At the HSE06 ΔSCF on r2SCAN+rVV10 geometries level, a P atom (bonded to 3 H, and to Si of the surface) of intact adsorbed PH3 on bare β-Si3N4(10-10) (coverage 0.76 per nm²) (remark: not checked against measurements) shows a core-level P 2p3/2 binding-energy shift (relative to P bonded to 3 H in gaseous PH3) of 2.01 eV.

According to r2SCAN ΔSCF on r2SCAN+rVV10 geometries, a P atom (in C4H10O3P; bonded to 3 O and C) of reacted BuPO3H2 (split into C4H10O3P (on Ti) and H (on Ti)) on bare TiN(100) (coverage 0.56 per nm²) (remark: not checked against measurements; other products may be lower; the hole is probably overscreened in this small cell) has a core-level P 2p3/2 binding-energy shift (relative to P bonded to 3 O and C in gaseous BuPO3H2, after adding the adsorbate-free surface's work function) of -2.98 eV and a final-state (screening) part of the P 2p3/2 shift (relative to P bonded to 3 O and C in gaseous BuPO3H2, after adding the adsorbate-free surface's work function) of -2.08 eV.

According to PBEsol ΔSCF on r2SCAN+rVV10 geometries, a P atom (bonded to N and 2 Ta of the surface) of reacted PCl3 (split into P (on N and Ta) and 3 × Cl (on Ta)) on distorted, bare (100) slab of cubic TaN (adsorbate coverage of 0.65 per nm²) (remark: not checked against measurements; the thin slab distorts; the surface is metastable, as it has a lower form; the slab is probably too thin, so it may be 0.4 eV off; other products may be lower) has a core-level P 2p3/2 binding-energy shift (relative to P bonded to 3 Cl in gaseous PCl3, after adding the adsorbate-free surface's work function) of -7.12 eV.